Computed values

Compound; Symmetry; System; Method; Result; expt.
ZnTe; F-43m; -; r2SCAN+rVV10; average effective mass of the heavier carrier 0.49 m_e; -
Dy3BiGe3S12; No. 1; -; r2SCAN meta-GGA; "D_calc 5.16 g/cm³; energy above the convex hull of competing phases 22 meV per atom"; -
MoH; P63/mmc; -; r2SCAN meta-GGA; "D_calc 9.24 g/cm³; energy above the convex hull of competing phases 10 meV per atom; cohesive energy (E_coh) 3.97 eV atom⁻¹; DOS at E_F 0.38 per eV per atom"; -
Li2CaO2; P-3m1; -; HSE06+D3; "computed lowest direct bandgap 7.11 eV; D_calc 2.89 g/cm³; energy above the convex hull of competing phases 35 meV per atom"; -
NaH; No. 194; temperature: 600, bands: hse06, doping: 20; Boltzmann transport with scattering in proportion to the density of states (r2SCAN's bands fitted to HSE06's, with spin-orbit coupling); "Seebeck coefficient at 600 K and an electron concentration of 10²⁰ cm⁻³ with a scattering rate proportional to the density of states -166 μV K⁻¹; p-type Seebeck coefficient S (10²⁰ cm⁻³, 600 K, DOS-proportional scattering) 340 μV K⁻¹"; -
HfS2; No. 166; -; HSE06 hybrid DFT; computed electronic band gap 1.77 eV; HfS2 (phase not stated): band gap = 2.0 eV (bulk)
BS2; Cm; -; r2SCAN with independent particles and HSE06's gap; "ε_∞ (IPA) 4.15; Abbe number 16.8; polarization-dependent absorption edge shift 0.18 eV; linear absorption coefficient at a wavelength of 589 nm 0.00 per μm"; -
Zn3WO6; No. 146; -; HSE06 hybrid DFT; "computed lowest direct bandgap 4.24 eV; D_calc 7.27 g/cm³; energy above the convex hull of competing phases 64 meV per atom"; -
Sr2SnB6S12; No. 9; -; HSE06 hybrid DFT; computed electronic band gap 3.04 eV; -
SrCaHg4; No. 191; -; r2SCAN meta-GGA; "D_calc 9.54 g/cm³; energy above the convex hull of competing phases -4 meV per atom; cohesive energy (E_coh) 1.50 eV atom⁻¹; DOS at E_F 0.47 per eV per atom"; -
Li4MgTiAl2; R-3m; -; r2SCAN meta-GGA; heat of formation 0.00 eV atom⁻¹; -
Ba3H4S5; No. 164; -; r2SCAN meta-GGA; effective mass of electrons 0.90 m_e; -
BaMgTa2O6; No. 225; -; r2SCAN, for the best-conducting or the mean polarisation; lowest plasmon energy (best-conducting or mean polarization) 2.49 eV; -
LuAgSe2; No. 164; temperature: 300, carriers: holes, doping: 19; r2SCAN's bands with HSE06's correction to the gap (with spin-orbit coupling); computed energy gap including spin-orbit interaction 1.84 eV; -
Ag2ZnCl4; No. 31; -; r2SCAN+rVV10; volume 23.9 Å³ per atom; -
K2BaSnTe4; No. 121; -; r2SCAN+rVV10; "D_calc 4.76 g/cm³; energy above the convex hull of competing phases 2 meV per atom; cohesive energy (E_coh) 3.35 eV atom⁻¹"; K2BaSnTe4 (cubic): density = 4.745 g/cm³ (single crystal, calculated from X-ray cell)
double perovskite Ba2LuNbO6; -; -; G0W0@r2SCAN; "minimum direct band gap E_g (G0W0 on r2SCAN) 4.87 eV; smallest vertical gap minus band gap by single-shot GW on r2SCAN orbitals 0.00 eV"; -
BeH2; P3121; temperature: 300; Boltzmann equation in PET-MAD, on a structure that the potential relaxed and DFT didn't; "Tr(κ_L)/3 at room temperature (BTE, ML interatomic potential) 8.61 W/(m K); κ_L along the highest-κ_L direction (BTE, MLIP, 300 K) 12.42 W/(m K); lowest directional lattice thermal conductivity at room temperature from the Boltzmann transport equation with a machine-learning interatomic potential 6.70 W/(m K); MLIP-based Boltzmann-transport lattice thermal conductivity anisotropy (highest/lowest direction) at room temperature 1.85; κ_L,avg (300 K, isotopically pure, BTE, MLIP) 8.61 W/(m K); MLIP-BTE average phonon linewidth normalized by frequency at room temperature 4.9 %"; -
RaAg2Tl; No. 51; -; DFT (PBEsol); "ω_ln 6.1 meV; clean-limit London penetration depth 54 nm; ξ_clean 1264 nm; electron–phonon coupling constant times mean square phonon energy 27 meV²"; -
CsTl2VO4; No. 121; -; r2SCAN+rVV10; volume 20.3 Å³ per atom; -
GaGeSiAs; No. 160; -; r2SCAN, of the electrons alone; "refractive index 3.550; optical anisotropy Δn 0.106"; -
Sn2AsSe; No. 123; -; DFT (PBEsol); heat of formation -0.23 eV atom⁻¹; -
SrCdSn; No. 189; -; r2SCAN meta-GGA; volume 29.2 Å³ per atom; -
PtCu; P-6m2; -; DFT (PBEsol); 300 K nanowire resistivity for a square cross section 8 nm on a side 8.2 μΩ cm; -